Computed values

DFT (PBEsol) gives the (100) surface of TaTiN in Cmmm (3.5 Å film) a near-Fermi-level density of states (DOS, window half-width ≈ 0.2 eV) of 0.777 states/eV per atom. DFT-LDA predicts that cubic NbC has a near-Fermi-level density of states (DOS, window half-width ≈ 0.2 eV) of 0.357 states/eV per atom and a mean Fermi speed of 8.241 10⁵ m/s. DFT-LDA predicts that SnGe2N4 in P2_1/m has a V/N of 13.2 A^3/atom. DFT (PBE) gives Cd2HgS2Se in P3m1 a calculated largest E_g near the Fermi energy of 0.279 eV and a calculated energy separation between the highest filled and lowest empty states of 0.279 eV.